## low-density a-InGaZnO4 model with ρ = 4.75 g·cm⁻³, Ga atom (bonded to 4 O; 3.86 Å from the defect) at interstitial H (charge -1; as a hydroxyl; nearest metals Ga at 2.4 Å, Ga at 2.5 Å, Zn at 2.5 Å, Zn at 3.2 Å and In at 3.4 Å)
LAK on r2SCAN geometries results
remark: such values missed their lab check; a learned potential made the glass; metals trap two of the electrons, and in HSE06 such forms are almost never as stable as charge +1; includes a lasting rearrangement of the glass
⁷¹Ga quadrupole coupling C_Q (eQV_zz/h): 26.9 MHz

## amorphous Ga2O3, Ga atom (bonded to 4 O; 3.14 Å from the defect) at an O vacancy (charge +2; the missing O was bonded to 4 Ga; nearest metals Ga at 1.9 Å, Ga at 2.1 Å, Ga at 2.4 Å, Ga at 2.6 Å and Ga at 3.1 Å)
HSE06 on r2SCAN geometries results
remark: such values missed their lab check; a learned potential made the glass
⁷¹Ga quadrupole coupling C_Q (eQV_zz/h): 10.9 MHz

## In-Ga-Zn oxide (amorphous, 1:3:2 metal atomic ratio), Ga atom (bonded to 4 O; 3.77 Å from the defect) at an O vacancy (charge +2; the missing O was bonded to 3 Ga; nearest metals Ga at 1.7 Å, Ga at 1.9 Å, Zn at 3.1 Å, Zn at 3.3 Å and Ga at 3.4 Å)
LAK on r2SCAN geometries results
remark: such values missed their lab check; a learned potential made the glass; includes a lasting rearrangement of the glass
⁷¹Ga quadrupole coupling C_Q (eQV_zz/h): -10.1 MHz

## In-Ga-Zn oxide (amorphous, 2:1:1 metal atomic ratio), Ga atom (neighbours O at 1.84, 1.85, 1.86, 2.08 and 2.11 Å; nearest metal Zn at 2.87 Å; 2.54 Å from the defect) at interstitial H (charge +1; as a hydroxyl; nearest metals Zn at 2.5 Å, Ga at 2.5 Å, In at 2.6 Å, Ga at 2.7 Å and In at 2.8 Å)
HSE06 on r2SCAN geometries results
remark: such values missed their lab check; a learned potential made the glass; the sign means little, as η is near 1
⁷¹Ga quadrupole coupling C_Q (eQV_zz/h): 21.9 MHz
η (EFG): 0.97

## In-Ga-Zn oxide (amorphous, 1:2:1 metal atomic ratio), Ga atom (bonded to 4 O; 3.05 Å from the defect) at interstitial H (charge -1; as a hydroxyl; nearest metals Ga at 2.4 Å, In at 2.5 Å, Ga at 3.0 Å, In at 3.3 Å and Ga at 3.3 Å)
r2SCAN results
remark: such values missed their lab check; a learned potential made the glass; metals trap two of the electrons, and in HSE06 such forms are almost never as stable as charge +1; includes a lasting rearrangement of the glass
⁷¹Ga quadrupole coupling C_Q (eQV_zz/h): -5.0 MHz
η (EFG): 0.82